Formula & Space group & Case & Functional & Remark & Result \\
\hline
the reaction SiH2F2* → SiH2F* + F* on Si-terminated C49-TiSi2(021) (axes a < c < b) & - & - & r2SCAN+rVV10//rev-vdW-DF2 & the same calculation in rev-vdW-DF2 missed its lab check & activation barrier from the adsorbed reactant 0.69 eV; energy of the transition state relative to the gas-phase reactant 0.44 eV \\
W (110), bare & - & reaction Hf(NEtMe)4 → C12H31HfN4* + H* (by C-H scission; Hf(NEtMe)4 = tetrakis(ethylmethylamido)hafnium) at a full inhibitor layer of acetylacetone (enol) (bound by Hacac → C5H7O2* + ½ H2; 2.7 per nm²), less one molecule per cell,, 1.48 nm² cell, gas at 10 Pa & transition-state theory on r2SCAN+rVV10 & not checked against measurements; an unconfirmed saddle; with estimated vibrations & Arrhenius activation energy of the reaction from the adsorbed state (250 °C) 0.39 eV; log10 of the prefactor of the reaction from the adsorbed state in s⁻¹ (250 °C) 9.4; log10 of the rate constant of the reaction from the adsorbed state in s⁻¹ (250 °C) 5.7; log10 of the reaction probability per collision (250 °C) -5.5 \\
180° polarization domain wall on the (100) plane of orthorhombic ZrO$_{2}$ (space group No. 29, Pca2_1) & - & with the tetragonal pattern kept and the polar layers shifted by half a cell, at -1% biaxial strain across the polar axis & r2SCAN meta-GGA & not checked against measurements & wall energy 384.7 mJ/m²; barrier for the whole wall to move one step (with oxygen staying in its cation tetrahedron) 4.1 mJ/m²; change in polarization across the wall (with oxygen staying in its cation tetrahedron) 110.6 μC/cm² \\
Pd & Fm-3m & slip by 1/2[1-10] on (111) & PBEsol on r2SCAN geometries & not checked against measurements & unstable stacking fault energy (relaxed only along the normal) 570 mJ/m² \\
wurtzite AlN & P63mc & interstitial C, charge +2, no free-carrier scattering, 1e20 defects/cm³, averaged over directions & PBEsol (partly with r2SCAN force constants) + T-matrix and Boltzmann transport & the same calculation in r2SCAN missed its lab check on dopants that give free carriers; the defect's scattering is probably a little low; from a small supercell, whose images affect the defect strongly & lattice thermal conductivity at 200 K 163 W/(m K); lattice thermal conductivity at 400 K 91.6 W/(m K); lattice thermal conductivity at 600 K 66.9 W/(m K) \\
gaseous CuF(NH2) & - & name: amidofluorocopper & ωB97X-D3(BJ) & - & Hirshfeld charge on the Cu atom 0.52 e; Hirshfeld charge on the F atom -0.45 e; Hirshfeld charge on the amido ligand -0.07 e; Hirshfeld spin population on the Cu atom 0.45; Hirshfeld spin population on the F atom 0.05; Hirshfeld spin population on the amido ligand 0.50 \\
HF-facilitated reaction of water with SiH$_{2}$(SiH$_{3}$)-SiH$_{3}$ (a silicon cluster model) that breaks the Si–Si bond in aqueous solution & - & 3 further explicit waters, etchant at 1 mol/L, direct path with no adduct & DLPNO-CCSD(T)/CBS//B3LYP-D4 plus ωB97M-V/SMD solvation & this method missed its lab check; the change with temperature is unreliable & log10 of the Eyring rate per bond in s⁻¹ (80 °C, 1 mol/L of etchant) -11.5 \\
hydroxyl-covered monoclinic HfO$_{2}$($\bar{1}$11) with OH densities of 2.3 nm⁻² (terminal) and 2.3 nm⁻² (bridging) & - & C atom (in C6H18HfN3; bonded to 3 H and N; one of 6 alike) of reacted Hf(NMe2)4 (split into C6H18HfN3 (on Hf and O) and C2H7N (with H from the slab, with no bond to the surface)), coverage 0.76 per nm² & HSE06 ΔSCF on r2SCAN+rVV10 geometries & its lab check passed, but had no case like this; other products may be lower & core-level C 1s binding energy (from the vacuum level of the adsorbate-free surface, calibrated to one measured line) 290.66 eV \\
gas-phase abstraction SiH(N(CH3)2)3 + H → Si(N(CH3)2)3 + H2 & - & - & ωB97M-V//ωB97X-D3(BJ) & - & reaction enthalpy at 298 K -30.2 kJ/mol; Gibbs energy of reaction at 100 °C and 1 bar -46.9 kJ/mol; Gibbs energy of reaction at 200 °C and 1 bar -51.2 kJ/mol; Gibbs energy of reaction at 300 °C and 1 bar -55.4 kJ/mol; Gibbs energy of reaction at 400 °C and 1 bar -59.5 kJ/mol \\
MoI2 adsorbed on Mo(110) precovered with 6.2 O per nm² & - & 1.12 nm² cell & RPBE//rev-vdW-DF2 & the same calculation in rev-vdW-DF2 missed its lab check on clean surfaces; the layer rearranges into a higher form than its reference, and a lower one may exist; a bond is so stretched that an adsorbate may be little more than its pieces; an adsorbed state may be short-lived & change in adsorption energy from the clean surface (positive if weaker) 1.34 eV \\
dissociation of adsorbed Al(CH$_{2}$CHCH$_{2}$)Cl$_{2}$ into adsorbed Al(CH$_{2}$CHCH$_{2}$)Cl and Cl on the Al/Rh-terminated RhAl(110) surface & - & - & RPBE//rev-vdW-DF2 & - & activation barrier from the adsorbed reactant 0.13 eV; energy of the transition state relative to the gas-phase reactant -0.96 eV \\
monoclinic Hf$_{0.25}$Zr$_{0.75}$O$_{2}$, space group P21/c, doped with gadolinium (12.5% of cation sites) and containing 3.12% compensating oxygen vacancies & - & stress-free, one quasi-random Zr21Hf7Gd4O62 cell & HSE06 hybrid DFT & not checked against measurements; 4f levels left out & computed band gap (counting any defect levels) 5.21 eV \\